Computed values

alpha-aluminum(III) oxide (space group R-3c), Sn(Al), 1 in 16 / GGA-PBE / lattice constant a: 4.882 Å / lattice constant c: 13.22 Å / mean distance from the doped site to its 6 nearest neighbours: 2.186 Å / change in volume per atom: 3.913 %